compound & symmetry & system & functional & remark & result & experiment \\
\hline
SrBi$_2$O$_4$ & C2/m, monoclinic & - & r2SCAN+rVV10 & - & rms displacement of O along the a axis at 298 K 0.144 Å; square root of the b-axis mean-square displacement of O at 298 K 0.098 Å; O c-axis RMS displacement at 298 K 0.121 Å & - \\
KBi(SO$_4$)Cl$_2$ & P2$_1$2$_1$2$_1$, orthorhombic & - & r2SCAN & signs depend on the cell's orientation & d$_{14}$ -5.0 pC/N; d$_{25}$ 12.1 pC/N; d$_{36}$ 16.0 pC/N & - \\
nowackiite (Cu$_6$Zn$_3$As$_4$S$_{12}$) & - & - & HSE06 & - & ε$_{inf}$ 7.75; index of refraction 2.78; Δn 0.033; R (below E$_g$) 0.222; electronic dipole polarizability 78.7 Å³ per formula unit & - \\
ZrCoGa & P$\bar{6}$2m, hexagonal & - & r2SCAN & - & dω_max/dP 3.1 cm-1/GPa; Grüneisen constant of the highest-frequency vibration 1.85; lowest Grüneisen parameter among modes from 50 cm-1 upward 1.2; modulus of volume elasticity 143 GPa & - \\
Ba$_3$Cu$_3$Sc$_4$O$_{12}$ & I4/mcm, tetragonal & - & r2SCAN & - & distance between the nearest copper and oxygen atoms 1.94 Å; distance between the nearest scandium and oxygen atoms 2.04 Å; distance between the nearest barium and oxygen atoms 2.68 Å & - \\
DyTiO$_3$Cl & C2/m, monoclinic & p-type conduction & r2SCAN + SOC & - & maximum PF/τ at 300 K 22 ×10¹⁰ W/(m K² s); maximum PF/τ at 600 K 29 ×10¹⁰ W/(m K² s); maximum PF/τ at 900 K 30 ×10¹⁰ W/(m K² s) & - \\
CsSiB$_3$O$_7$ & Pna2$_1$, orthorhombic & - & r2SCAN & - & elastic stiffness constant C$_{44}$ 34.5 GPa; elastic stiffness constant C$_{55}$ 8.5 GPa; elastic stiffness constant C$_{66}$ 24.5 GPa & - \\
In$_4$Sn$_3$O$_{12}$ & P1, triclinic & - & r2SCAN & signs depend on the cell's orientation & piezoelectric constant e$_{31}$ -0.09 C/m2; piezoelectric constant e$_{32}$ -0.33 C/m2; piezoelectric constant e$_{33}$ -0.68 C/m2; piezoelectric constant e$_{34}$ 0.42 C/m2; piezoelectric constant e$_{35}$ 0.14 C/m2; piezoelectric constant e$_{36}$ 0.03 C/m2 & - \\
BaAs$_2$ & Pc, monoclinic & - & r2SCAN and r2SCAN+rVV10 & - & ε(0) 20 & - \\
MgMnIn$_4$Se$_8$ & R3m, rhombohedral & T/K = 300 & r2SCAN+rVV10 & - & 100 × F$_{cubic}$/F$_{harmonic}$ at classical thermal displacements 21; 100 × τ$_{4ph}$⁻¹/τ$_{total}$⁻¹ for heat-carrying modes 9; tunnelling contribution as a percentage of thermal conductivity 8 & - \\
BaZnBe$_2$(BO$_3$)$_2$F$_2$ & P$\bar{3}$, trigonal & T/K = 600 & r2SCAN & - & median heat-carrier speed in the most thermally conductive direction 2.4 km s⁻¹; κ-weighted median phonon lifetime for transport along the most conductive direction 1.4 ps & - \\
K2EuF6 & Immm & at 300 K & r2SCAN & - & lattice thermal conductivity κ$_L$ of an individual 100 nm crystallite along the a axis 2.6 W m-1 K-1; lattice thermal conductivity along the b axis within a single 100 nm grain 1.4 W m-1 K-1; single-grain lattice thermal conductivity κ$_l$ (c axis, 100 nm grain) 1.1 W m-1 K-1 & - \\
Cd4OS3 & Pmn21 & holes & HSE06 + SOC & - & maximum PF/τ at 300 K 11 ×10¹⁰ W/(m K² s); maximum PF/τ at 600 K 28 ×10¹⁰ W/(m K² s); maximum PF/τ at 900 K 42 ×10¹⁰ W/(m K² s) & - \\
NaLiNb$_2$Se$_4$ & P$\bar{3}$m1, trigonal & T/K = 300 & r2SCAN & - & cutoff frequency for 50% of the phonon heat transport in 100 nm grains 100 cm^-1; cutoff frequency for 90% of the phonon heat transport in 100 nm grains 148 cm^-1 & - \\
SrAl$_2$P$_2$ & P6$_3$/mmc, hexagonal & - & r2SCAN & - & 1D u$_{rms}$(Sr) at 0 K 0.042 Å; 1D u$_{rms}$(Al) at 0 K 0.053 Å; 1D u$_{rms}$(P) at 0 K 0.050 Å & - \\
SrErCuS$_3$ & Cmcm, orthorhombic & - & r2SCAN & - & averaged LO-phonon energy E$_{LO}$ 31 meV & - \\
zinc-blende CdSe & - & - & r2SCAN and r2SCAN+rVV10 & - & ε(0) 10 & CdSe (P63mc): static permittivity 10 (labelled high frequency) \\
Ba$_2$Bi$_2$O$_2$S$_3$ & C2/m, monoclinic & p-type conduction & r2SCAN + SOC & - & thermoelectric power at 600 K and a carrier density of 1e+18 cm⁻³ 624 uV/K; thermoelectric power at 600 K and a carrier density of 1e+19 cm⁻³ 427 uV/K; thermoelectric power at 600 K and a carrier density of 1e+20 cm⁻³ 241 uV/K; thermoelectric power at 600 K and a carrier density of 1e+21 cm⁻³ 91 uV/K & - \\
double perovskite Sr$_2$CrSbO$_6$ & I4/m, tetragonal & - & r2SCAN+U & - & phonon cutoff frequency 798 cm^-1 & - \\
elpasolite Cs2NaLaCl6 & Fm-3m & - & HSE06 & - & ε$_{inf}$ 2.61; index of refraction 1.62; Δn 0.000; R (below E$_g$) 0.055; electronic dipole polarizability 27.0 Å³ per formula unit & - \\
Cu2MoS4 & P-42m & - & r2SCAN and r2SCAN+rVV10 & signs depend on the cell's orientation & Pockels coefficient r$_{41}$ -1.24 pm/V; Pockels coefficient r$_{63}$ -0.58 pm/V & - \\
Rb4YbI6 & R-3c & - & r2SCAN+rVV10 and r2SCAN & - & electron Fröhlich coupling constant 2.69; polaron binding energy for electrons 35 meV; electron polaron effective mass 0.55 m0; averaged LO-phonon energy E$_{LO}$ 13 meV & - \\
LaY$_5$N$_6$ & C2/m, monoclinic & - & r2SCAN & - & ε$_{inf}$ 10.1; ionic contribution to the dielectric constant 262; index of refraction 3.17; Δn 0.030; R (below E$_g$) 0.271; electronic dipole polarizability 33.0 Å³ per formula unit & - \\
Ti$_5$Ge$_3$ & P6$_3$/mcm, hexagonal & 3d5/2 core orbital of germanium & HSE06 & - & binding energy E$_B$ (E$_F$ = 0) 28.23 eV & - \\
KVO$_2$(SeO$_4$)·3H$_2$O & P2$_1$, monoclinic & n-type conduction & r2SCAN + SOC & - & thermoelectric power at 900 K and a carrier density of 1e+18 cm⁻³ -798 uV/K; thermoelectric power at 900 K and a carrier density of 1e+19 cm⁻³ -600 uV/K; thermoelectric power at 900 K and a carrier density of 1e+20 cm⁻³ -401 uV/K; thermoelectric power at 900 K and a carrier density of 1e+21 cm⁻³ -197 uV/K & - \\
Sc$_3$GaO & Pm$\bar{3}$m, cubic & - & r2SCAN & without LO-TO splitting & highest Γ-point phonon frequency 518 cm^-1 & - \\
CoPS & Pbca, orthorhombic & - & r2SCAN + SOC & The undoped crystal's own electrons and holes change the coefficient by 10 μV/K or more up to 10¹⁸ per cm³ at 900 K, and the second set's often at heavier doping and lower temperature too. Those values hang on the gap, and on giving electrons and holes the same relaxation time. r2SCAN usually makes a gap too narrow. HSE06 gives these bands a gap of 1.88 eV & intrinsic Seebeck coefficient at 600 K with DOS scattering 709 uV/K; intrinsic Seebeck coefficient at 900 K with DOS scattering 459 uV/K & - \\
krieselite (Al$_2$GeO$_4$F$_2$) & - & - & r2SCAN & - & wavenumber of the most intense Raman band 876 cm^-1; strongest Raman peak area as % of total spectral area 36; Raman efficiency (strongest line) 48 ×10⁻⁹ per cm per sr; total Raman scattering efficiency S 130 ×10⁻⁹ per cm per sr; mean ε$_∞$ 2.75 & - \\
h-BN & - & p-type conduction & r2SCAN + SOC & - & maximum PF/τ at 300 K 35 ×10¹⁰ W/(m K² s); maximum PF/τ at 600 K 73 ×10¹⁰ W/(m K² s); maximum PF/τ at 900 K 110 ×10¹⁰ W/(m K² s) & - \\
CdAl$_4$Sb$_4$S & R3m, rhombohedral & n-type conduction & r2SCAN + SOC & The undoped crystal's own electrons and holes change the coefficient by 10 μV/K or more up to 10¹⁸ per cm³ at 900 K, and the second set's often at heavier doping and lower temperature too. Those values hang on the gap, and on giving electrons and holes the same relaxation time. r2SCAN usually makes a gap too narrow. HSE06 gives these bands a gap of 1.14 eV & thermoelectric power at 300 K and a carrier density of 1e+18 cm⁻³ -285 uV/K; thermoelectric power at 300 K and a carrier density of 1e+19 cm⁻³ -116 uV/K; thermoelectric power at 300 K and a carrier density of 1e+20 cm⁻³ -33 uV/K & - \\
In3SnO6 & R-3 & - & r2SCAN & - & 1D u$_{rms}$(In) at 298 K 0.071 Å; 1D u$_{rms}$(Sn) at 298 K 0.066 Å; 1D u$_{rms}$(O) at 298 K 0.085 Å & - \\
Ba$_2$AgScO$_4$ & P4/mmm, tetragonal & - & r2SCAN & - & calculated band-gap energy 2.3 eV & - \\